Calculated properties

Crystal; Symmetry; Case; Method; Remark; Result
indium gallium oxide (amorphous, 1 In per 2 Ga); -; "O atom (bonded to 1 In and 2 Ga; 1.65 Å from the defect) at interstitial H (charge +1; as a hydroxyl; nearest metals Ga at 2.3 Å, Ga at 2.5 Å, Ga at 2.6 Å, In at 2.8 Å and In at 2.9 Å)"; HSE06 on r2SCAN geometries; "such values missed their lab check; a learned potential made the glass; the sign means little, as η is near 1"; quadrupole coupling C_Q of ¹⁷O 3.63 MHz
Y–O bond cleavage in YF2(H2O)-OY(OH)2(H2O) (a cluster model of Y2O3) by H2O2 in aqueous solution with the reagent's O–O bond left intact; -; 3 additional explicit water molecules, 1 M etchant, pathway in which the metal first binds the incoming group; B3LYP-D4/C-PCM; "this method missed its lab check; the metal has fewer neighbors than in many solids, so may react far more easily than its film; the metal may hold too few waters; ωB97M-V's barriers on metals are below measured ones; forms with a further bridge, which can be much lower, were left out"; Gibbs energy rise at 25 °C (between the two points that set ωB97M-V's barrier) 39.1 kJ/mol
a-In–Ga–Zn–O with cation ratio In:Ga:Zn = 2:1:3; -; "In atom (bonded to 4 O; 3.70 Å from the defect) at an O vacancy holding one H (charge -1; as H on metal; the missing O was bonded to 3 In; nearest metals In at 2.1 Å, In at 2.6 Å, In at 2.6 Å, Ga at 2.6 Å and Ga at 3.1 Å)"; r²SCAN; "such values missed their lab check, which had only other elements; a learned potential made the glass; the structure isn't a minimum in HSE06; it may ionize in a larger cell; metals trap two of the electrons, and in HSE06 such forms are almost never as stable as charge +1"; "quadrupole coupling C_Q of ¹¹⁵In 84 MHz; field-gradient asymmetry η 0.59"
Ge_i in amorphous Ni60Nb40; -; inserted into the largest voids, then relaxed, average over sites; PBEsol on r2SCAN geometries; "the same calculation in r2SCAN missed its lab check; a learned potential made the glass; single hops understate the barrier to diffusion"; barrier of the easiest single hop 1.29 eV
V_Ge near the Al2O3/Ge(001) interface; -; Ge region, 4.7 Å from its upper (001) boundary with Al2O3 (interface no. 1), 4 Ge in the site's first coordination shell; r²SCAN; "one site in one model; one charge is only metastable; includes a wider rearrangement of the stack; not converged with the cell's size; the same calculation in HSE06 missed its lab check"; transition level above valence band of Ge (-3/-4) 0.69 eV
Al/Al(111), single adatom at a B-type step with alternating Al and Ti edge atoms; -; -; PBEsol; "the same calculation in r2SCAN+rVV10 missed its lab check on barriers; the added element's arrangement is assumed"; "hopping barrier along the step's foot 0.368 eV; barrier for descending the step by a hop, from its upper edge 0.387 eV; barrier for descending the step by exchange, from its upper edge 0.000 eV"
α-cristobalite SiO2(101) with 4.9 single silanols per nm²; -; "reaction O-SiHCl2* + O3 → O-SiCl2(OOOH)* (oxidant's insertion; following O-H* + SiHCl3 → O-SiHCl2* + HCl; the grafted Si is bonded to one O of the surface), 1.63 nm² cell"; r2SCAN+rVV10; -; "length of the new Si-O bond in the product 1.67 Å; length of the new H-O bond in the product 0.98 Å"
Ti2AlN; P63/mmc, No. 194; MAX phase, [10-10] uniaxial tension, transverse stresses relaxed; RPBE; -; "true tensile stress (at 30% tensile strain) 21.6 GPa; true tensile stress (at 32.5% tensile strain) 21.1 GPa"
ZnO (space group P63mc) doped with 1.2×10²¹ cm⁻³ Ge (2.78% of the Zn sublattice); -; ordered doping, neutral 3m-symmetry centers, lattice parameters constrained to undoped r2SCAN values, excluding spin-orbit coupling; LAK on r2SCAN geometries; "the same calculation in HSE06 missed its lab check; another form is close in energy, and other methods may prefer it"; "rise of the absorption edge (undoped host with as many electrons in rigid bands) 1.856 eV; optical effective mass (undoped host with as many electrons in rigid bands) 0.561 m_e; unscreened plasma energy (undoped host with as many electrons in rigid bands) 2.40 eV"
cubic BAs; F-43m; As on B's site next to Si on B's site, in its lowest form at each charge; DD-r2SCAN; not checked against measurements; "transition level above valence band (0/-1) 1.59 eV; pressure coefficient of the transition level's height above the valence band (0/-1) 0 meV/GPa; pressure coefficient of the transition level's depth below the conduction band (0/-1) -6 meV/GPa"
beta-Ga2O3; C2/m, No. 12; hafnium on the gallium site complexed with a gallium-site vacancy, lowest-energy configuration for each charge state; DD-r2SCAN; "its two charges lie on unlike sites or axes; not checked against measurements"; "transition level above valence band (0/-2) 2.74 eV; pressure coefficient of the transition level's height above the valence band (0/-2) 14 meV/GPa; pressure coefficient of the transition level's depth below the conduction band (0/-2) 31 meV/GPa"
adsorbate-free anatase TiO2(101); -; ordered monolayer of the alcohol C10H5F17O (R-OH → RO* + H*, R = 1H,1H,2H,2H-perfluorodecyl, H* on a surface anion), 2.07 × 10¹⁴ molecules/cm², 2 per cell; rev-vdW-DF2; this kind of calculation missed its lab check; monolayer thickness (from the uncoated surface's top atom to the molecules', not counting H) 8.7 Å
4H-SiC; -; carbon-on-silicon antisite defect complexed with magnesium on the silicon site, 4H polytype, charge -1, spin 1/2, on the quasi-cubic site of Si and the quasi-cubic site of Si, about C1 symmetry, nucleus: Si with 4 C at 1.86 to 1.93 Å, 1.93 Å from the atom with the most spin, mean of 2 alike; HSE06; the isotropic part lacks core polarization; "isotropic ²⁹Si hyperfine coupling a 28.3 MHz; axial ²⁹Si hyperfine coupling b (A∥ = a + 2b) 0.70 MHz"
reaction Ni(CH3CH(CH2)CH3)Cl* → Ni(CH3C(CH2)CH3)Cl* + H* on Al-terminated Ni2Al3(10-11); -; -; rev-vdW-DF2; this method puts whole depositions too far uphill; reaction energy (each species adsorbed separately) -0.11 eV
borophosphosilicate glass with three B and two P to 14 Si (modelled as Si28B6P4O75); -; reaction P-O + HBr → P-Br + H-O of one molecule with one P-O bond, at one 1.56 Å bond picked as typical, with the attacked P bonded to 4 O, and the leaving O to 1 P and 1 Si at an angle of 143° to the bond; rev-vdW-DF2 on r2SCAN+rVV10 geometries; "not checked against measurements; the glass is a bond-switching model; includes a lasting rearrangement of the glass"; energy of the molecule beside the bond before it reacts (relative to the free gas and the empty glass) -0.37 eV
O vacancy with added H near the interface of HfO2/SiO2 on Si(001) (model 2); -; 1.0 Å inside the amorphous SiO2 layer from interface 1, the top (001) Si face; HSE06; one site in one model; "net spin moment (charge state 0) 1 μB; length of the H atom's shortest bond, to Si (charge state 0) 1.465 Å; intrinsic atomic orbital (IAO) charge of the H atom (charge state 0) -0.20 e; largest Hirshfeld spin of one atom, on Si (charge state 0) 0.51 μB"